crystal & symmetry & system & method & result & expt. \\
\hline
B$_{3}$W$_{4}$ & C2/m, no. 12 & - & Eliashberg theory (on r2SCAN's linear response, with PBEsol's spin-orbit correction) & coherence length without defects in r2SCAN, with any correction for spin-orbit coupling 57 nm; product of λ and the phonons' mean square energy in r2SCAN, with any correction for spin-orbit coupling 759 meV²; logarithmic mean energy of the phonons that couple in r2SCAN, with any correction for spin-orbit coupling 18.1 meV & - \\
ordered Hf$_{0.5}$Ti$_{0.5}$O$_{2}$ & I4$_{1}$md, no. 109 & - & PBE0 & calculated least direct gap 5.00 eV; calculated band gap with spin-orbit coupling 4.78 eV; density 7.03 g/cm³; energy above competing phases 57 meV/atom & Hf0.5Ti0.5O2 (Pbcn): density 7.21 g/cm³; Hf0.5Ti0.5O2 (orthorhombic, Pbcn): optical gap 3.42 eV (film, annealed, indirect allowed transition, XPS Hf:Ti 0.38:0.62, optical absorption) \\
Al$_{2}$LiPt & Fm$\bar{3}$m, no. 225 & (111) face & DFT (r2SCAN) & work function 3.34 eV & - \\
C$_{3}$ReW$_{2}$ & P$\bar{6}$2c, no. 190 & gap: HSE06, wavelength: 365, period: 100, width: 30, height: 150 & PBEsol, with independent particles & film's refractive index n at 365 nm 3.88; film's extinction coefficient k at 365 nm 2.59 & - \\